DFT results

## In-Ga-Zn oxide (amorphous, 3:1:1 metal atomic ratio), O atom (bonded to 4 In; 3.40 Å from the defect) at an O vacancy (charge +2; the missing O was bonded to 2 In and 1 Ga; nearest metals Ga at 2.1 Å, In at 2.2 Å, In at 2.3 Å, In at 3.1 Å and Zn at 3.4 Å)
HSE06 on r2SCAN geometries results
remark: such values missed their lab check; a learned potential made the glass
quadrupole coupling C_Q of ¹⁷O: 3.02 MHz

## indium zinc oxide (amorphous, 1 In per 1 Zn), O atom (bonded to 2 In and 2 Zn at 1.93 to 2.26 Å), defect-free, quenched sample 6
r2SCAN with semicore states results
remark: such values missed their lab check; a learned potential made the glass
quadrupole coupling C_Q of ¹⁷O: 2.55 MHz

## indium zinc oxide (amorphous, 1 In per 5 Zn), O atom (bonded to 4 Zn at 1.95 to 2.05 Å), defect-free, quenched sample 4
r2SCAN with semicore states results
remark: such values missed their lab check; a learned potential made the glass
quadrupole coupling C_Q of ¹⁷O: 3.20 MHz

## amorphous In-Ga-Zn oxide (In:Ga:Zn = 1:1:2), O atom (bonded to 1 In, 1 Ga and 1 Zn; 2.93 Å from the defect) at interstitial H (charge -1; as H on metal; nearest metals Ga at 1.7 Å, Zn at 2.2 Å, In at 2.2 Å, Zn at 2.8 Å and In at 3.1 Å)
DFT (r2SCAN) results
remark: such values missed their lab check; a learned potential made the glass; usually not the lowest form at this charge
quadrupole coupling C_Q of ¹⁷O: 5.04 MHz
field-gradient asymmetry η: 0.44

## gallium zinc oxide (amorphous, 1 Ga per 1 Zn), O atom (bonded to 2 Ga and 2 Zn; 3.57 Å from the defect) at an O vacancy with one H 2.5 Å away (charge -1; as H on metal; the missing O was bonded to 1 Ga and 2 Zn; the metals nearest to the vacant site are Ga at 1.6 Å, Zn at 1.7 Å, Zn at 2.2 Å, Ga at 2.9 Å and Ga at 3.3 Å)
HSE06 on r2SCAN geometries results
remark: such values missed their lab check; a learned potential made the glass; metals trap two of the electrons
quadrupole coupling C_Q of ¹⁷O: -3.28 MHz

## gallium zinc oxide (amorphous, 2 Ga per 1 Zn), O atom (bonded to 3 Ga at 1.86 to 1.96 Å), defect-free, quenched sample 4
r2SCAN with semicore states results
remark: such values missed their lab check; a learned potential made the glass
quadrupole coupling C_Q of ¹⁷O: 5.18 MHz

## gallium zinc oxide (amorphous, 5 Ga per 1 Zn), O atom (bonded to 3 Ga; 2.79 Å from the defect) (the lower in coupling of 2 such) at an O vacancy holding one H (charge +1; as H on metal; the missing O was bonded to 3 Ga; nearest metals Ga at 1.7 Å, Ga at 2.3 Å, Ga at 2.5 Å, Ga at 2.9 Å and Ga at 3.3 Å)
HSE06 on r2SCAN geometries results
remark: such values missed their lab check; a learned potential made the glass
quadrupole coupling C_Q of ¹⁷O: 5.49 MHz

## amorphous In-Ga-Zn oxide (In:Ga:Zn = 1:2:1), O atom (bonded to 3 Ga; 2.92 Å from the defect) at an O vacancy (charge +2; the missing O was bonded to 1 In and 3 Ga; nearest metals In at 2.0 Å, Ga at 2.3 Å, Ga at 2.3 Å, Ga at 2.6 Å and Ga at 3.4 Å)
HSE06 on r2SCAN geometries results
remark: such values missed their lab check; a learned potential made the glass; includes a lasting rearrangement of the glass
quadrupole coupling C_Q of ¹⁷O: 6.00 MHz

## indium zinc oxide (amorphous, 1 In per 3 Zn), O atom (bonded to 2 In and 1 Zn; 2.91 Å from the defect) at an O vacancy with one H 3.2 Å away (charge -1; as H on metal; the missing O was bonded to 4 Zn; the metals nearest to the vacant site are Zn at 1.5 Å, Zn at 1.6 Å, Zn at 2.0 Å, Zn at 2.7 Å and Zn at 3.2 Å)
HSE06 on r2SCAN geometries results
remark: such values missed their lab check; a learned potential made the glass; it may ionize in a larger cell; metals trap two of the electrons, and in HSE06 such forms are almost never as stable as charge +1
quadrupole coupling C_Q of ¹⁷O: 5.73 MHz

## amorphous In-Ga oxide (In:Ga = 1:1), O atom (bonded to 1 In and 2 Ga; 2.51 Å from the defect) at interstitial H (charge +1; as a hydroxyl; nearest metals In at 2.5 Å, Ga at 2.5 Å, Ga at 2.7 Å, Ga at 3.1 Å and Ga at 3.1 Å)
HSE06 on r2SCAN geometries results
remark: such values missed their lab check; a learned potential made the glass; includes a lasting rearrangement of the glass
quadrupole coupling C_Q of ¹⁷O: 4.16 MHz

## indium zinc oxide (amorphous, 1 In per 2 Zn), O atom (bonded to 4 Zn; 3.11 Å from the defect) at interstitial H (charge -1; as H on metal; nearest metals Zn at 1.8 Å, In at 2.0 Å, Zn at 2.8 Å, Zn at 3.0 Å and In at 3.0 Å)
HSE06 on r2SCAN geometries results
remark: such values missed their lab check; a learned potential made the glass; usually not the lowest form at this charge
quadrupole coupling C_Q of ¹⁷O: -3.42 MHz

## amorphous In-Ga-Zn oxide (In:Ga:Zn = 1:3:2), O atom (bonded to 2 Ga and 1 Zn; 2.78 Å from the defect) at an O vacancy holding two H (charge +2; as one H on metal and a hydroxyl; the missing O was bonded to 1 Ga and 3 Zn; nearest metals Zn at 1.8 Å, Zn at 1.9 Å, Ga at 2.2 Å, Zn at 2.9 Å and Ga at 3.3 Å)
DFT (r2SCAN) results
remark: such values missed their lab check; a learned potential made the glass
quadrupole coupling C_Q of ¹⁷O: 6.09 MHz
field-gradient asymmetry η: 0.40

## In-Ga-Zn oxide (amorphous, 1:4:1 metal atomic ratio), O atom (bonded to 1 In and 2 Ga; 3.57 Å from the defect) at interstitial H (charge +1; as a hydroxyl; nearest metals Ga at 2.4 Å, In at 2.7 Å, Ga at 3.0 Å, Zn at 3.1 Å and Ga at 3.4 Å)
LAK on r2SCAN geometries results
remark: such values missed their lab check; a learned potential made the glass
quadrupole coupling C_Q of ¹⁷O: 5.81 MHz

## amorphous In-Ga-Zn oxide (In:Ga:Zn = 4:1:1), O atom (bonded to 3 In; 3.13 Å from the defect) at interstitial H (charge -1; as H on metal; nearest metals Ga at 1.6 Å, In at 2.8 Å, In at 3.1 Å, In at 3.3 Å and Ga at 3.3 Å)
LAK on r2SCAN geometries results
remark: such values missed their lab check; a learned potential made the glass; usually not the lowest form at this charge; the sign means little, as η is near 1
quadrupole coupling C_Q of ¹⁷O: 4.90 MHz

## gallium zinc oxide (amorphous, 1 Ga per 5 Zn), O atom (bonded to 4 Zn; 3.74 Å from the defect) (the higher in coupling of 2 such) at an O vacancy (charge 0; the missing O was bonded to 4 Zn; nearest metals Zn at 1.5 Å, Zn at 1.5 Å, Zn at 1.9 Å, Zn at 2.4 Å and Zn at 3.4 Å)
DFT (r2SCAN) results
remark: such values missed their lab check; a learned potential made the glass; the sign means little, as η is near 1
quadrupole coupling C_Q of ¹⁷O: 0.78 MHz
field-gradient asymmetry η: 0.95

## gallium zinc oxide (amorphous, 1 Ga per 2 Zn), O atom (bonded to 1 Ga and 2 Zn at 1.84 to 1.86 Å), defect-free, quenched sample 5
LAK on r2SCAN geometries results
remark: such values missed their lab check; a learned potential made the glass
quadrupole coupling C_Q of ¹⁷O: 5.18 MHz